Simulation summary

Calculations on the (110) facet of plutonium monotelluride (No. 225) (6.5 Å film) with HSE06 hybrid DFT yield a magnetization M of 3.0 μB/atom.

With r2SCAN meta-GGA, we obtain for a neutral As vacancy (5-fold site) in La₂Ir₄InAs₃ (No. 115) (30-atom cell) a mean outward displacement of first-shell atoms from the defect site of 0.054 angstrom and a displacement d_max of the most displaced host atom of 0.584 angstrom.

Calculations on neutral Cu on the Ni site (next to 3 Al, 3 Cu and 6 Ni) in Ni₂CuAl₄ (No. 160) (28-atom cell) with DFT (PBEsol) yield an electronic density of states near the Fermi level (within about 0.4 eV) of 0.440 states/eV per atom.

With HSE06 hybrid DFT, we obtain for a neutral Si vacancy (5-fold site) in MgNiSi3 (I4mm) (25-atom cell) an electronic density of states near the Fermi level (within about 0.4 eV) of 0.300 states/eV per atom.

Calculations on In3GaAl2P6 (Cm) with PET-OMAD-S (machine-learned potential) yield a S-wave velocity of the polycrystalline material of 2.950 km/s and a Debye characteristic temperature from elastic data of 346.1 K.

Calculations on Sc₄RhNi₂ (No. 166) with r2SCAN meta-GGA yield an electronic density of states near the Fermi level (within about 0.2 eV) of 0.512 states/eV per atom.

Calculations on NiAgS4 (P2/c) with HISS yield an electronic density of states near the Fermi level (within about 0.4 eV) of 0.474 states/eV per atom.

Calculations on Rb₂K₂Zn₂SiGe (No. 38) with vdW-DF2 yield an E_form of -0.2 eV atom⁻¹.

Calculations on a Bi atom occupying a Sn lattice site (site 2 of 2) in MgSn₄Se₅ (No. 12) (1 in 12) with DFT (PBEsol) yield an energy of substitution of 0.6 eV.

Calculations on In₃Al₂PSb₄ (No. 8) with DFT (PBEsol) yield a wavenumber of the lowest-lying optical phonon at the Brillouin zone centre (negative if imaginary) of 34.84 cm^-1.

With DFT-LDA, we obtain for a Sb atom occupying a Ge lattice site (next to 6 Se) in SnGeSSe₃ (No. 156) (1 in 6) (remark: doubtful) a total spin moment ms of the cell of 0.028 μ_B and a maximum local spin moment of 0.003 μ_B.

Calculations on Ti₂Ni₁₂AlGa (No. 139) with r2SCAN meta-GGA yield a mass per unit volume of 8.330 g/cm^3, a mean nearest-neighbor separation of 2.494 angstrom, an a of 5.047 angstrom, a unit-cell parameter c of 14.04 angstrom, an average nearest-neighbor distance around Ga (CN = 12) of 2.501 angstrom and an average nearest-neighbor distance around Al (CN = 12) of 2.500 angstrom.